Calculated properties

amorphous InGaZnO4 (cooled at 3 K/ps), O atom (bonded to 2 Ga and 1 Zn; 2.88 Å from the defect) at an O vacancy (charge +2; the missing O was bonded to 1 In, 1 Ga and 1 Zn; nearest metals Zn at 2.2 Å, Ga at 2.5 Å, In at 2.7 Å, Ga at 3.2 Å and In at 3.4 Å) by LAK on r2SCAN geometries (remark: such values missed their lab check; a learned potential made the glass) -> electric quadrupole coupling constant C_Q of the O-17 nucleus 4.41 MHz
hydroxylated α-cristobalite SiO$_2$(101) with 4.9 single silanols per nm², reaction O-Mo(NtBu)2(NMe2)* + H2O → O-Mo(NtBu)(NHtBu)(NMe2)(OH)* (addition across a double bond; following O-H* + Mo(NtBu)2(NMe2)2 → O-Mo(NtBu)2(NMe2)* + HNMe2; the grafted Mo is bonded to one O of the surface), surface supercell of 1.63 nm² by r2SCAN+rVV10 -> ZPE contribution to the surface reaction barrier E$_a$, referenced to the adsorbed reactant -0.09 eV, zero-point energy correction to the transition-state energy relative to the separated reactants -0.04 eV, ZPE shift of the initial-state adsorption energy (before reaction) 0.06 eV, difference in zero-point energy between the product and the separated reactants (product minus reactants) 0.12 eV
clean ruthenium (0001) surface, reaction RuO4 → RuO3* + O*, supercell area of 1.01 nm² by rev-vdW-DF2//r2SCAN+rVV10 (remark: not checked against measurements; its electronic state is in doubt; other bonds change too; the path was followed in a higher electronic state) -> annealed-surface reaction energy, separated reactants to adsorbed products -4.83 eV
TaF$_5$ on fluorinated monoclinic HfO$_2$(-111) with 18.3 F/nm², molecular adsorption, coverage 0.76 nm⁻² by r2SCAN+rVV10 (remark: the surface is metastable, as it has a lower form; a bond of the surface opens) -> shortest F(adsorbate)-Hf(surface) bond length 2.14 Å, shortest Ta(adsorbate)-F(surface) bond length 1.98 Å, largest change in Ta–F bond distance upon adsorption 0.192 Å
gas-phase reaction Li(dmae) → Li + dmae, dmae: 2-dimethylaminoethoxo by r2SCAN-D4//PBE0-D3(BJ) (remark: not checked against measurements) -> bond dissociation enthalpy at 298 K 369.3 kJ mol⁻¹
surface reaction CH$_2$C(O)CHCHCH_ads → CH$_2$C(O)CHCCH_ads + H_ads on single-crystal Mo(110) by harmonic transition-state theory on RPBE//rev-vdW-DF2 -> log10 of the forward rate constant in s⁻¹ at 200 °C 8.0, log10 of the forward rate constant in s⁻¹ at 300 °C 9.0, log10 of the forward rate constant in s⁻¹ at 400 °C 9.6, log10 of the reverse rate coefficient in s⁻¹ per surface site at 300 °C, for unit coverages of the reacting species 3.8
diamond cubic Si, substitutional Au impurity adjacent to interstitial F, charge +2, Cs but nearly C3v symmetry, local vibrational mode: the only one, mainly a stretch of Si-F by r²SCAN -> mode kinetic energy fraction on the defect F 0.61, fraction of the mode's kinetic energy on a Si atom 1.63 Å from the defect's F atom 0.39, angle of the mode eigenvector to a ⟨111⟩ axis at the defect's fluorine atom 1 degrees